{"compound": "orthorhombic Al2GeO5", "space_group": "Cmcm, orthorhombic", "method": "DFT-r2SCAN", "net magnetization [Bohr magnetons per atom]": 0.0}
{"compound": "cubic HfMnFe4", "space_group": "F-43m, cubic", "method": "DFT-r2SCAN", "net magnetization [Bohr magnetons per atom]": 1.9}
{"compound": "hexagonal ordered Zr0.25Ti0.75", "space_group": "P63/mmc, hexagonal", "method": "DFT-r2SCAN", "net magnetization [Bohr magnetons per atom]": 0.0}
{"compound": "monoclinic RuAsP", "space_group": "P2/m, monoclinic", "method": "DFT-r2SCAN", "net magnetization [Bohr magnetons per atom]": 0.0}
{"compound": "monoclinic C6H4BO2Br", "space_group": "C2/c, monoclinic", "method": "DFT-r2SCAN", "net magnetization [Bohr magnetons per atom]": 0.0}
{"compound": "tetragonal Pr3Ta2N6", "space_group": "I4/mmm, tetragonal", "method": "DFT-r2SCAN", "remark": "4f moments left out", "net magnetization [Bohr magnetons per atom]": 0.0}
{"compound": "tetragonal Li2CN2", "space_group": "I4/mmm, tetragonal", "method": "DFT-r2SCAN", "net magnetization [Bohr magnetons per atom]": 0.0}
{"compound": "tetragonal ordered CaW0.5Mo0.5O4", "space_group": "I-4, tetragonal", "method": "DFT-r2SCAN", "net magnetization [Bohr magnetons per atom]": 0.0}
{"compound": "orthorhombic Ba2NbO3N", "space_group": "Pnma, orthorhombic", "method": "DFT-r2SCAN", "net magnetization [Bohr magnetons per atom]": 0.0}
{"compound": "cubic antiperovskite Mg3AsN", "method": "DFT-r2SCAN", "net magnetization [Bohr magnetons per atom]": 0.0}
{"compound": "LiCaPO4", "space_group": "Cmcm", "method": "DFT-r2SCAN", "net magnetization [Bohr magnetons per atom]": 0.0}
{"compound": "half-Heusler CaAuBi", "method": "DFT-r2SCAN", "net magnetization [Bohr magnetons per atom]": 0.0}
{"compound": "cubic Sc2Ir", "space_group": "Fd-3m, cubic", "method": "DFT-r2SCAN", "net magnetization [Bohr magnetons per atom]": 0.0}
{"compound": "orthorhombic Ni3(AsO4)2", "method": "r2SCAN+U", "remark": "the magnetic order is undecided", "net magnetization [Bohr magnetons per atom]": 0.2}
{"compound": "cubic PaPd2Sn", "space_group": "Fm-3m, cubic", "method": "DFT-r2SCAN", "net magnetization [Bohr magnetons per atom]": 0.2}
{"compound": "orthorhombic InGaSeS2", "space_group": "Cmc21, orthorhombic", "method": "r2SCAN+rVV10", "net magnetization [Bohr magnetons per atom]": 0.0}
{"compound": "monoclinic ZrTiTe3", "space_group": "P21/m, monoclinic", "method": "DFT-r2SCAN", "remark": "the magnetic order is undecided", "net magnetization [Bohr magnetons per atom]": 0.0}
{"compound": "tetragonal Sr2ZnN2", "space_group": "I4/mmm, tetragonal", "method": "DFT-r2SCAN", "net magnetization [Bohr magnetons per atom]": 0.0}
{"compound": "monoclinic Sr3SnCl8", "space_group": "Pm, monoclinic", "method": "r2SCAN+rVV10", "net magnetization [Bohr magnetons per atom]": 0.0}
{"compound": "AgHg2InSe4", "space_group": "I-42m", "method": "r2SCAN+rVV10", "net magnetization [Bohr magnetons per atom]": 0.0}
{"compound": "rhombohedral Ho3ScO6", "space_group": "R-3, rhombohedral", "method": "DFT-r2SCAN", "remark": "4f moments left out", "net magnetization [Bohr magnetons per atom]": 0.0}
{"compound": "orthorhombic BaW2O6", "space_group": "Cmcm, orthorhombic", "method": "DFT-HSE06", "net magnetization [Bohr magnetons per atom]": 0.1}
{"compound": "Sr2HfRuO6", "space_group": "P21/c", "method": "DFT-r2SCAN", "remark": "the magnetic order is undecided", "net magnetization [Bohr magnetons per atom]": 0.2}
{"compound": "monoclinic Cu2HgSnTe3Se", "space_group": "Cm, monoclinic", "method": "DFT-r2SCAN", "net magnetization [Bohr magnetons per atom]": 0.0}